Computed values

PET-MAD-S 1.6 (machine-learned potential) gives YGa₂AlN₄ (Cm, #8) (remark: without LO-TO splitting) a highest optical phonon frequency at Γ of 744 cm-1.
DFT-PBE predicts that Ta3VC2 (P63/mmc) has a net magnetization of 0.18 μB per atom.
DFT-PBEsol gives O1-LiTiS₂ an in-plane ρ_0 × λ (⊥ c) of 10.48 10⁻¹⁶ Ω m² and a bulk resistivity × MFP, c direction of 51.41 10⁻¹⁶ Ω m².
DFT-PBEsol gives CoCu3Al5 (P2/m) (at 4 GPa) a density of states within about 0.2 eV of the Fermi energy of 0.432 states/eV per atom and a spin polarization near the Fermi level of -7.01 %.
PBE0 predicts that hexagonal Gd₂O₃ has a calculated band gap of 6.33 eV. Experiment gives Gd2O3 (bixbyite, Ia-3) a band gap of 5.3 eV.
DFT-PBEsol gives rock-salt RbH (Fm3̄m, #225) (+1.5% (001) biaxial strain, out-of-plane dimension fixed) a harmonic average of the effective mass of holes over crystal directions of 0.855 m_e, a strain energy E_s of 0.650 meV atom⁻¹ and a mean in-plane stress σ_∥ (positive = tensile) of 0.465 GPa.
rev-vdW-DF2 predicts that SnMoTe4 (P3m1) has a ρ_calc of 7.092 g/cc, an average nearest-neighbor distance ⟨d_NN⟩ of 2.884 Å, a length of lattice vector a of 3.736 Å, a c-axis lattice parameter of 14.04 Å and a mean bond length between the Te site and its 3 nearest neighbours of 2.885 Å.
DFT (LDA) predicts that Sr₂TiSnO₆ (P4mm, #99) (under biaxial strain of +0.75% in the (001) plane) (remark: doubtful) has a harmonic average of the effective mass of holes over crystal directions of 1.081 m_e.
DFT (LDA) predicts that SiGeO₄ (P4̄m2, #115) (remark: doubtful: it relaxed to a cell whose proportions differ from the given one's by over 8%) has an average volume per atom of 10.2 Å^3/atom.
MS2 predicts that Ti₄Al₂CN (P3̄m1, #164) (remark: doubtful: it includes the strain energy of another functional's geometry) has an E_f of -0.98 eV/atom.
r2SCAN+rVV10 predicts that Sc2GaAlO6 (Cm) (remark: doubtful: it includes the strain energy of another functional's geometry) has an E_f of -3.22 eV/atom.
DFT-PBE gives Li₃NbS₂Te₂ (Cmm2, #35) a calculated direct band gap of 1.173 eV.
DFT-PBEsol gives MnNbPSb (P3m1) (at 2 GPa) a density of states within about 0.2 eV of the Fermi energy of 0.490 states/eV per atom, an average Fermi velocity of 2.627 10⁵ m/s, a spin polarization near the Fermi level of -30.82 % and a highest spin moment of any atom of 2.010 μ_B.
DFT-PBE predicts that a 2D slab of TaRe₂S₅Se (uniaxially strained in-plane by +2.4%, normal to a shortest lattice vector, remaining dimensions unchanged) (remark: doubtful) has a work function φ of 4.71 eV.
MEAM (force field) gives FeCoNi (Imm2, #44) (+3% [010] uniaxial strain) an average volume per atom of 11.4 Å^3/atom.
DFT-HSE06 gives InGa3Te2Se2 (P3m1) (at 4 GPa) a calculated band gap of 0.81 eV.
PET-OMat-S (machine-learned potential) predicts that wurtzite InN (P6₃mc, #186) (-3% (101̄0) biaxial strain, out-of-plane dimension fixed) has a strain energy E_s of 26.81 meV atom⁻¹ and a mean in-plane stress σ_∥ (positive = tensile) of -9.420 GPa.
DFT-PBEsol predicts that Cd₂SeTe (R3m, #160) (under biaxial strain of -2.4% in the (0001) plane) (remark: doubtful: the gap is so narrow that the bands may be crossed or inverted) has a calculated band gap of 0.05 eV.
DFT-r2SCAN predicts that K3VGe2O7 (P63/mmc) has a highest spin moment of any atom of 1.900 μ_B.
HSE06@PBE gives NaLiAl2Se4 (C2221) a calculated band gap of 3.55 eV.
PET-OMat-S (machine-learned potential) predicts that Mo₂CrN₃ (Cmc2₁, #36) (under biaxial strain of -1.2% in the (001) plane) has an average volume per atom of 9.4 Å^3/atom.
PET-MAD-S 1.6 (machine-learned potential) gives HfZr₄Ti₃Si₈ (Pm, #6) (under biaxial strain of -0.75% in the (001) plane) a strain energy E_s of 1.745 meV atom⁻¹ and a mean in-plane stress σ_∥ (positive = tensile) of -2.278 GPa.
r2SCAN+SOC predicts that SnSi5C6 (P3m1) has an average volume per atom of 11.2 Å^3/atom.
MACE-MPA-0 (machine-learned potential) predicts that Hg₂MgSTe₂ (Imm2, #44) has an average volume per atom of 32.7 Å^3/atom.
DFT-PBEsol predicts that Li₂GeMoO₆ (R3̄, #148) (4 GPa) has an average volume per atom of 9.3 Å^3/atom.
DFT-PBE predicts that Mg₂Cu₅ (I4/mmm, #139) (+3% (001) biaxial strain, out-of-plane dimension fixed) (remark: doubtful) has a strain energy E_s of 12.88 meV atom⁻¹.
PET-MAD-S 1.6 (machine-learned potential) gives Ti₅C₂N₃ (I4/mmm, #139) (under biaxial strain of +1% in the (110) plane) an average volume per atom of 10.0 Å^3/atom.
DFT-PBEsol predicts that W₃MoO₁₂ (I4mm, #107) (under biaxial strain of +2.4% in the (001) plane) has a strain along the (001) plane normal of -1.734 %.
PBE+D3(BJ) predicts that Li5PH2 (P4/mmm) has an E_f of -0.50 eV/atom.
DFT-PBEsol predicts that Ba₂GaTaO₆ (Fm3̄m, #225) (remark: without LO-TO splitting) has a highest optical phonon frequency at Γ of 789 cm-1.
PBEsol+D3(BJ) predicts that Ga4Te2SeS (P3m1) (+1.2% biaxial strain in the (0001) plane) has a calculated direct band gap of 0.226 eV.
DFT-PBE gives Sr₂Fe₂OS₂F₂ (I4/mmm, #139) (+2% [100] uniaxial strain) (remark: doubtful) a spin polarization near the Fermi level of -53.00 %.